Crystal & Case & Theory & Remark & Phonon thermal conductivity at room temperature with the defect's mass mismatch but unchanged force constants [W/(m K)] \\
\hline
beta-carborundum & O$_\text{C}$, q = +1, S = 1/2, n$_{def}$ = 1 × 10²⁰ cm⁻³, no scattering by free electrons or holes & HSE06 (partly with r2SCAN force constants) + T-matrix and Boltzmann transport & the same calculation in r2SCAN missed its lab check on dopants that give free carriers; leaves out scattering by the defect's spin or reorientation & 534 \\